| crystal | symmetry | theory | remark | magnetic moment [μ_B/atom] |
|---|---|---|---|---|
| Er$_{3}$Pd$_{8}$Sb$_{4}$ | Fm-3m, no. 225 | DFT-r2SCAN | 4f moments left out | 0.0 |
| Ta$_{6}$Co$_{16}$Si$_{7}$ | Fm-3m, no. 225 | DFT-r2SCAN | the magnetic order is undecided | 0.0 |
| Nb$_{5}$Sb$_{4}$ | I4/m, no. 87 | DFT-r2SCAN | - | 0.0 |
| MgAl$_{2}$Ge$_{2}$ | P-3m1, no. 164 | DFT-r2SCAN | - | 0.0 |
| Mn5Fe2 | C2/c | DFT-r2SCAN | - | 0.0 |
| ilmenite LiNbO$_{3}$ | - | DFT-HSE06 | - | 0.0 |
| Hg$_{2}$BeTe$_{3}$ | Cc, no. 9 | DFT-r2SCAN | - | 0.0 |
| BaGa$_{2}$Se$_{4}$ | Cccm, no. 66 | DFT-HSE06 | - | 0.0 |